Zr$_{3}$GeO$_{8}$ (No. 121), holes in the valence band / PBEsol on HSE06 bands+SOC (remark: The power factor isn't converged with the carriers' mesh of wavevectors) / drift mobility at 300 K 6.5 cm²/(V s) / weighted mobility at 300 K 41 cm²/(V s) / diffusion coefficient at 300 K 0.17 cm²/s / momentum relaxation time at 300 K 9.4 fs / acoustic branches share of resistance to nearest 5 percent 10 / conductivity mass at 300 K 2.5 m_e
GaS (No. 166), holes in the valence band / PBEsol on HSE06 bands / drift mobility at 300 K 73 cm²/(V s) / weighted mobility at 300 K 79 cm²/(V s) / diffusion coefficient at 300 K 1.9 cm²/s / momentum relaxation time at 300 K 22 fs / acoustic branches share of resistance to nearest 5 percent 25 / conductivity mass at 300 K 0.53 m_e